{"formula": "triclinic ZnAl₂Se₃S", "sg": "P1", "xc": "r²SCAN", "remark": "signs depend on the cell's orientation", "piezoelectric strain coefficient d31 [pC/N]": 0.1, "piezoelectric strain coefficient d32 [pC/N]": -0.2, "piezoelectric strain coefficient d33 [pC/N]": 0.0, "piezoelectric strain coefficient d34 [pC/N]": 0.4, "piezoelectric strain coefficient d35 [pC/N]": -0.2, "piezoelectric strain coefficient d36 [pC/N]": -2.9}
{"formula": "tetragonal HgBeSe₂", "sg": "I-42d", "xc": "r²SCAN", "remark": "signs depend on the cell's orientation", "piezoelectric strain coefficient d14 [pC/N]": 6.2, "piezoelectric strain coefficient d36 [pC/N]": -1.8}